DFT results

cubic Laves phase EuAl$_{2}$, (111) slab, outermost layer a half-occupied layer of Al, subsurface Eu by r2SCAN → moment within spheres of topmost atoms (Eu) 6.95 μB
KNaTeO3·3H2O (space group P31c), (10-10) surface, ending in 2 O over H by r2SCAN → surface energy 0.34 J/m2
Cs$_{2}$NaYCl$_{6}$ (space group #225), (110) slab, outermost layer a half-occupied layer of Cl, subsurface Cs$_{2}$NaYCl$_{2}$, from the bulk band edges by r²SCAN+rVV10 → ionization potential 7.72 eV
SmCuS2 (space group P21/c), (102) surface, ending in Cu over Sm, from the bulk band edges by r2SCAN (remark: 4f levels left out) → electron affinity 3.32 eV
β-ZnP$_{2}$ (space group #14), substitutional Si impurity at the P site, site 4e at 0.08 0.74 0.89 by r²SCAN with HSE06 band edges → emission width at 300 K (hole capture at charge -1) 0.21 eV
AgCuAl$_{2}$Te$_{4}$ (space group #82), Cu monovacancy by r²SCAN+rVV10 with HSE06 band edges → transition level above valence band (0/-1) 0.08 eV, transition level below conduction band (0/-1) 2.04 eV
kappa-Zr$_{9}$Mo$_{4}$O$_{3}$, neutral Zr monovacancy, site 6h at 0.45 0.91 0.25, Zr-rich by r2SCAN → formation energy 2.86 eV
Ag2CdSnSe3S (space group Cm), Sn vacancy by r²SCAN+rVV10 with HSE06 band edges → unpaired electrons (charge +2) 0.00, unpaired electrons (charge +1) 1, unpaired electrons (charge 0) 0.00
C14 Laves phase ScRe$_{2}$, (10$\bar{1}$0) slab, outermost layer Sc$_{2}$Re, subsurface 2 Re by r2SCAN → outer atoms move out from slab middle (Sc) -0.08 Å, outer atoms move out from slab middle (Re) -0.23 Å
CaPdSn2 (space group Cmcm), (001) surface, ending in Sn over CaPd by r2SCAN → surface energy 0.79 J/m2
Li$_{2}$SrGeS$_{4}$ (space group #121), H interstitial, in the growth that favours it most by r²SCAN with HSE06 band edges → formation energy with Fermi level in mid gap 1.76 eV
BeZnSn$_{2}$As$_{4}$ (space group #82), (001) slab, outermost layer a half-occupied layer of As, subsurface ZnSn, from the bulk band edges by HSE06 → electron affinity 4.08 eV